Crystal & System & Functional & Remark & Bader charge of N (ground state) [e] & Bader charge of N (with the core hole, counting its charge) [e] & Adsorbate's gain of Bader electrons with the core hole (which overstates the charge transfer) \\
\hline
(0001)-oriented wurtzite-phase ZnO, surface-hydroxylated to 5.6 bridging OH groups/nm² & N atom (bonded to H and 2 C, and to Zn of the surface; donating an H bond to O) of intact adsorbed HNMe2, θ = 0.92 nm⁻² & r²SCAN on r²SCAN+rVV10 geometries & the slab has an unscreened polarization field; a bond of the surface opens & -1.24 & -1.23 & 0.23 \\